Computed values

- BeCd3Se4 (I-42m): PET-MAD-S 1.6 (machine-learned potential) C44 29.86 GPa, Poisson's ratio (Hill) 0.326, polycrystalline longitudinal sound velocity 3.919 km s⁻¹, shear sound speed (polycrystalline) 1.991 km s⁻¹, Debye temperature from elastic wave velocities 226.4 K
- Mg2HfZrN4 (P2/m): DFT-r2SCAN reciprocal of the direction-averaged inverse hole effective mass 0.482 m_0
- wurtzite-kesterite Ag2ZnSiS4, biaxial ε_∥ = +3%, (010) plane: DFT-r2SCAN longest center-to-vertex distance in the Ag coordination polyhedron 2.780 Å, ε_⊥ (normal to the (010) plane) -3.346 %
- RbIF2 (P63/mmc), on the lattice of CsIF2: PBEsol+D3(BJ) (remark: without LO-TO splitting) top zone-centre optical mode 458 cm^-1
- ZrNi2Si2 (I4/mmm), biaxial ε_∥ = +2.4%, (001) plane: DFT-r2SCAN ε_⊥ (normal to the (001) plane) -2.455 %
- LaRhCo2 (R-3m): SevenNet-0 (machine-learned potential) C44 15.99 GPa, Poisson's ratio (Hill) 0.376
- CaPt3B (P-6m2): DFT-r2SCAN average volume per atom 15.5 Å³/atom
- TiZrSnC (P63mc): MACE-MPA-0 (machine-learned potential) (remark: without LO-TO splitting) top zone-centre optical mode 460 cm^-1
- Au8Al (I4/mmm): DFT-PBEsol lowest optical phonon frequency at Γ (imaginary shown as negative) 49.18 cm^-1
- Sr4OSe3 (R-3m): DFT-HSE06 calculated smallest valence-to-conduction band gap at the same k-point 3.512 eV
- B1 TiC, [111] axis strained uniaxially by +2%: DFT-r2SCAN mean density of states in a window of roughly ±0.2 eV centred on E_F 0.133 states/eV per atom, E_strain 5.370 meV/atom, uniaxial normal stress (compression negative) 8.830 GPa
- Cu4PtAl5 (P4/mmm): DFT-HSE06 (remark: without LO-TO splitting) top zone-centre optical mode 349 cm^-1
- ordered Sc2Se2.5S0.5 (Pm): DFT-r2SCAN lowest optical phonon frequency at Γ (imaginary shown as negative) 64.48 cm^-1
- MgCd7SSe7 (P3m1): PET-OMAD-S+D3(BJ) (machine-learned potential) G_VRH 12.60 GPa, Hill-averaged Young's modulus 35.17 GPa, C11 73.64 GPa, C12 51.16 GPa, C13 42.47 GPa, C33 84.90 GPa
- K2Sn2PSb (P3m1), lattice parameters set to Rb2Sn2PSb values: MACE-MPA-0 (machine-learned potential) lowest optical phonon frequency at Γ (imaginary shown as negative) 22.89 cm^-1
- MgHg3Te4 (P-43m): DFT-r2SCAN average volume per atom 35.1 Å³/atom